K2AuAlCl6 [C2] / r2SCAN+rVV10 / absolute value of eQV_zz/h at the aluminum nucleus 1.09 MHz / position of the highest-frequency peak in the aluminum NQR spectrum 0.305 MHz
Li2GaAlSe4 [I-4, #82] / r2SCAN / formation enthalpy -1.16 eV atom⁻¹
LiBa2B5O10 [P21/m] / r2SCAN / absolute value of eQV_zz/h at the barium nucleus 44.5 MHz / position of the highest-frequency peak in the barium NQR spectrum 25.0 MHz
TiIrP [Pnma] / r2SCAN / main component Vzz of the EFG tensor at Ti -2.58 ×10²¹ V/m² / (Vxx − Vyy)/Vzz at the Ti site 0.14 / absolute value of eQV_zz/h at the titanium nucleus 15.4 MHz / position of the highest-frequency peak in the titanium NQR spectrum 3.30 MHz / main component Vzz of the EFG tensor at P 1.10 ×10²¹ V/m² / (Vxx − Vyy)/Vzz at the P site 0.10
CaLa2Pd [Pnma] / r2SCAN / DOS at EF 0.73 per eV per atom
Li2Pb3Se4 [C2/m] / r2SCAN+rVV10 / calculated E_gap 1.31 eV
Y2RuGa4Ge2 [I4/mmm] / r2SCAN / intensity reflection coefficient at 450 nm 43 % / intensity reflection coefficient at 550 nm 47 % / intensity reflection coefficient at 633 nm 48 % / intensity reflection coefficient at 650 nm 48 %
K2RuBr6 [C2/m, #12] / r2SCAN+rVV10 / first-order pressure coefficient of the electronic gap -27.3 meV/GPa / calculated change in band gap per unit volumetric strain 0.51 eV / calculated hydrostatic deformation potential of the lowest direct gap (dE/d ln V) 0.48 eV / slope of ln(magnetic moment) vs. ln(volume) 0.26 / bulk modulus of elasticity 18.7 GPa